According to ωB97M-V//ωB97X-D3(BJ), gaseous RhF3 has a 2S+1 (ground state) of 3. At the ωB97M-V//ωB97X-D3(BJ) level, gaseous RhH(O)(CO)3 (remark: a species has a lower, rearranged form) shows a 2S+1 (ground state) of 1.